formula; functional; Stark shift of Eg [meV]; applied gate voltage [V]; capacitance-equivalent thickness t_CET [nm]
H|Ge1Si1|H at +0.5% strain with 9×10¹² holes per cm²; VASP (PBE, rigid bands); 29; -0.655; 1.72
Br–Si2–CH3 compressed by 2.5% and doped with 1.2×10¹³ e⁻/cm²; Quantum ESPRESSO (PBE, charged gate); 22; 1.32; 1.40